## Nb2MoN3 in P-6m2, neutral Mo-on-Nb antisite (site 2 of 3), 48 atoms per supercell, pure elements as reference
DFT (PBEsol) results
E_f: 1.88 eV

## TiNb14Al in P4/mmm, neutral Ti-on-Nb antisite (site 2 of 5), 32 atoms per supercell, pure elements as reference
rev-vdW-DF2 results
remark: doubtful: it includes the strain energy of another functional's geometry
E_f: 0.04 eV

## YInAlN3 in P21, neutral Al-on-Y antisite, 36 atoms per supercell, pure elements as reference
DFT (PBEsol) results
E_f: 1.25 eV

## Sc8RuCu2 in P-1, neutral missing Sc atom (next to 1 Cu and 1 Ru), 33 atoms per supercell, pure elements as reference
DFT (LDA) results
remark: doubtful: it includes the strain energy of another functional's geometry
E_f: 2.39 eV